DFT results

Task: estimate the HISS result for zirconium tantalum carbide (ZrTa3C4) (Pmmm).
Answer: DOS within ~0.4 eV of E_F 0.269 states/eV per atom

Task: estimate the DFT (r2SCAN) result for FePtCu2 intermetallic (I-4m2).
Answer: magnetization M 0.92 μ_B/atom

Q: What does hybrid DFT (HSE06) give for a thin film exposing the (001) face of potassium sodium zinc selenide (KNaZnSe2) (about 8 Å thick (on the ordered crystal's own axes), with S for the outermost Se)?
A: The ionisation energy is 5.22 eV.

Q: What does DFT (r2SCAN) give for a neutral Cr vacancy in CrCo7 (Fm-3m) (32-atom cell) (remark: doubtful)?
A: The M_tot per cell is 55.06 μB.

Q: What does PET-OMat-S (machine-learned potential) give for a neutral Yb-on-Hg antisite in YbHg intermetallic (Pm-3m) (32-atom cell, Yb-rich)?
A: The ΔE_f is 0.42 eV.

Task: estimate the DFT (LDA) result for a ZnCd2S2Te(100) slab (Imm2) (8.3 Å film).
Answer: conduction band minimum below the vacuum level 4.40 eV

Q: What does HSEsol give for barium osmium rhodium phosphide (BaOsRhP2) (I-4m2)?
A: The mean atomic volume is 19.3 A^3/atom.

Task: estimate the r²SCAN+D3(BJ)-ATM result for scandium indium nitride (Sc5In3N8) (P4mm).
Answer: ΔH_f -1.38 eV per atom

As measured, SrGa2O4 (phase not stated) has an optical gap of 4.7 eV (optical absorption).
Task: estimate the DFT (r2SCAN) result for strontium gallium oxide (SrGa2O4) (I-42d).
Answer: computed maximum bandgap in the neighbourhood of the Fermi energy 3.507 eV and computed occupied-unoccupied gap 3.507 eV

Task: estimate the hybrid DFT (HSE06) result for a substitutional C impurity at the N site (site 1 of 2) in Sc10Ge4N3 (I4/mmm) (1 in 6).
Answer: energy of substitution 1.85 eV

Task: estimate the DFT-PBEsol result for the (111) surface of YGa3 intermetallic (Pm-3m) (14.6 Å film).
Answer: γ_surf 1.04 J/m²

Q: What does DFT-PBEsol give for the (11-20) surface of lanthanum rhodium arsenide (La2RhAs2) (P63/mmc) (6.4 Å film)?
A: The DOS within ~0.2 eV of E_F is 0.896 states/eV per atom.